DFT results

formula & symmetry & case & theory & strain energy per atom [meV per atom] & mean in-plane stress (negative in compression) [GPa] \\
\hline
trigonal magnesium zinc oxide (Mg2ZnO3) & P-3m1, no. 164 & biaxial ε∥ = +2.4%, (0001) plane & MACE-MPA-0 (machine-learned potential) & 11.67 & 7.617 \\